Computed values

According to rev-vdW-DF2, the (010) surface of IrNiGeSi (Pmc21) (5.9 Å film) (remark: doubtful: it includes the strain energy of another functional's geometry) has a surface energy per unit area of 2.71 J/m^2.
According to RPBE, the (110) surface plane of B2 ScMg (Pm-3m, No. 221) (film 5.0 angstroms in thickness) (remark: doubtful: it includes the strain energy of another functional's geometry) has a surface energy per unit area of 0.91 J/m^2.